First-principles data

LiB3O5(100)/CuInSe2(101) junction
functional: r²SCAN+rVV10 with HSE06 band edges
valence-band offset (film minus the substrate): -4.79 eV
conduction-band offset (film minus the substrate): 2.89 eV

InGaAs2(001) [zincblende (100)]/Cs2S(001) junction
functional: r²SCAN+rVV10 with HSE06 band edges
valence-band offset (film minus the substrate): 0.657 eV
conduction-band offset (film minus the substrate): -2.00 eV

Pca21 CoAsS(010) on P63/mmc WSe2(0001)
functional: r²SCAN+rVV10 with HSE06 band edges
valence-band offset (film minus the substrate): -0.857 eV
conduction-band offset (film minus the substrate): -0.488 eV

ZnTe(110)/CuGaS2(110) junction
functional: r²SCAN+rVV10 with HSE06 band edges
valence-band offset (film minus the substrate): 0.168 eV
conduction-band offset (film minus the substrate): 0.0181 eV